DFT results

According to r2SCAN, Ruddlesden–Popper Cs₃Cd₂Cl₇ has a frequency of the lowest Γ-point optical mode (negative values denote imaginary frequencies) of 28.38 cm-1.

At the PET-OMat-S (machine-learned potential) level, C4 Hf1 Si1 Ti2 (space group P3m1) shows a frequency of the lowest Γ-point optical mode (negative values denote imaginary frequencies) of 71.43 cm-1.